DFT results

Within vdW-DF2, LiZn2AlSe4 (space group I-42m) is found to have a CBM effective mass of 0.14 mₑ.
PbZrO$_{4}$ (space group I$\bar{4}$m2) was studied in LDA, where its CBM effective mass equals 0.52 mₑ.